Computed values

At the PET-OMat-S (machine-learned potential) level, a (001) slab of rock-salt BiLu (Fm-3m) (18.4 Å thick film) shows a surface energy per unit area of 0.44 J/m^2.